the study of a defect (r2SCAN, against HSE06's band edges) gives Li on the Be site ($\mathrm{Li_{Be}}$) in Li$_{4}$Be$_{2}$As$_{2}$S (space group P-3m1, #164) a defect formation enthalpy at mid-gap E$_{F}$ under the growth conditions most favourable to the defect of -0.39 eV.
the study of a defect (r2SCAN, against HSE06's band edges, with one trapped carrier's self-interaction removed) gives O replacing N ($\mathrm{O_{N}}$) in CaAlTiN$_{3}$ (space group Cc, #9) a defect formation enthalpy at mid-gap E$_{F}$ under the growth conditions most favourable to the defect of 0.47 eV.